crystal	space group	functional	energy of formation [eV/atom]
GeSb2Se2Te2	R3m	rev-vdW-DF2	-0.17